Crystal  Space group  System  Method  Electron affinity (EA) [eV]
monoclinic zirconium molybdate(1 1 -1)  C2/c  top layer 2 O, then O, from the bulk band edges  hybrid DFT (HSE06)  4.99
GaO (gallium monoxide)  P4_12_12  (0 0 1) facet, top layer Ga, then O, from the bulk band edges  hybrid DFT (HSE06)  1.59
CaSnO3  Pnma  (010) surface, ending in CaO over O, from the bulk band edges  hybrid DFT (HSE06)  1.76
Ba2TiS4(1 0 0)  Pnma  top layer Ba, then 2 S, S, Ti and BaS, from the bulk band edges  r2SCAN+rVV10  3.05